Computed values

NbSe3TeW [P3m1], neutral copper interstitial, 24-atom cell, μi = μi(pure element)
functional: PET-OMat-S (machine-learned potential)
remark: doubtful: it includes the strain energy of another functional's geometry
formation energy: 0.7 eV

HfZr2TiO8 [I-4], neutral Zr vacancy (4-fold site), 24-atom cell, from the pure elements
functional: GGA-PBEsol
remark: doubtful: it includes the strain energy of another functional's geometry
formation energy: 13.7 eV

ordered Ge0.2Si0.8C [R3m], neutral silicon vacancy (site 3 of 4), 40-atom cell, μi = μi(pure element)
functional: GGA-PBE
formation energy: 7.0 eV

BN [Fmm2], neutral hydrogen interstitial, (010) biaxial strain ε = +0.75%, 24-atom cell, B-rich limit
functional: PET-OMat-S (machine-learned potential)
remark: doubtful: it includes the strain energy of another functional's geometry
formation energy: 1.9 eV

SSiTh [I4/mmm], neutral thorium vacancy, 30-atom cell, μi = μi(pure element)
functional: DFT-LDA
remark: doubtful: it includes the strain energy of another functional's geometry
formation energy: 5.4 eV

HgMgS5Zn3 [Cm], neutral zinc vacancy (site 3 of 3), 30-atom cell, μi = μi(pure element)
functional: vdW-DF-C09
remark: doubtful: it includes the strain energy of another functional's geometry
formation energy: 4.0 eV

CoSn2 [I4/mcm], neutral Sn interstitial, 24-atom cell, Sn-rich
functional: PET-OMat-S (machine-learned potential)
formation energy: 5.1 eV

ordered Ge1.5Si1.5N4 [C2], neutral germanium vacancy (site 2 of 2), 28-atom cell, μi = μi(pure element)
functional: GGA-PBEsol
formation energy: 8.6 eV

N6NbTa5 [Cm], neutral tantalum vacancy (site 4 of 4), 24-atom cell, μi = μi(pure element)
functional: PET-OMat-S (machine-learned potential)
formation energy: 3.4 eV

Hf3Se7TaTe [P3m1], neutral selenium vacancy (site 7 of 7), 36-atom cell, μi = μi(pure element)
functional: r²SCAN
remark: doubtful: it includes the strain energy of another functional's geometry
formation energy: 3.9 eV

Cl2Mn [Ccce], neutral manganese vacancy, Mn-rich limit, 24-atom supercell
functional: r²SCAN+rVV10
remark: doubtful: it includes the strain energy of another functional's geometry
formation energy: 4.9 eV

CoGeMgO4 [Imma], neutral oxygen vacancy (next to 1 Co, 1 Ge and 2 Mg), 28-atom cell, μi = μi(pure element)
functional: BLYP
remark: doubtful: it includes the strain energy of another functional's geometry
formation energy: 4.4 eV

GaInO3 [R3c], neutral hydrogen interstitial, 40-atom cell, μi = μi(pure element)
functional: SevenNet-l3i5 (machine-learned potential)
formation energy: 0.6 eV

Ga3AlAs4 [Amm2], neutral Ga vacancy (site 1 of 2), 32-atom cell, from the pure elements
functional: DFT-LDA
remark: doubtful: it includes the strain energy of another functional's geometry
formation energy: 3.6 eV

CHfMoN [P3m1], neutral antisite hafnium on the molybdenum sublattice, 36-atom cell, μi = μi(pure element)
functional: DFT-LDA
remark: doubtful: it includes the strain energy of another functional's geometry
formation energy: -0.4 eV

half-Heusler BiCoZr, neutral antisite bismuth on the cobalt sublattice, 24-atom cell, μi = μi(pure element)
functional: GGA-PBEsol
formation energy: 7.0 eV